DFT results

Formula & Case & Method & Calculated widest band gap in the vicinity of the Fermi level [eV] & Calculated energy separation between the highest filled and lowest empty states [eV] \\
\hline
dolomite-type C$_{2}$MgO$_{6}$Sr & Ge incorporated on the C sublattice, on 1 of 8 sublattice sites & evGW0@PBEsol & 7.330 & 7.330 \\